Calculated properties

* Al2O3 on (0001) GaN, mean line of the regular Ga atoms inside the GaN in a stack: r2SCAN ΔSCF on HSE06 geometries (remark: one small model of the interface; the glass has partly ordered) solid-minus-gas difference in gallium 2p binding energy, taken from the top of the GaN valence band for the solid and from the vacuum level for GaCl3 gas -10.53 eV